PbSiF6 in R-3 / r2SCAN / mean atomic volume 12.0 A^3/atom
GdBrCl2 in C2/m / r2SCAN+rVV10 / net magnetization 0.00 Bohr magnetons per atom
H1 N1 Th1 in Pnma, no. 62 / HSE06 / calculated bandgap 3.28 eV
CsBaPtAu in P21/m / PBE / calculated bandgap 0.00 eV
ThOSe in P4/nmm, (100) surface / r2SCAN+rVV10 / ionization potential (same functional as the slab calculation) 4.39 eV / electron affinity χ at the slab's level of theory 3.22 eV
La1 Na1 Se4 Si1 in Ama2, no. 40 / r2SCAN / calculated smallest valence-to-conduction band separation at the same k-point 2.28 eV
Cu1 Ga1 Ge2 Pr1 in I4mm, no. 107 / r2SCAN / mass density 7.26 g/cm³ / formation energy with respect to competing phases 82 meV/atom / DOS(E_F) 0.26 per eV per atom
O6 Re1 Ta1 in Cm, no. 8 / r2SCAN+rVV10 / mean atomic volume 13.6 A^3/atom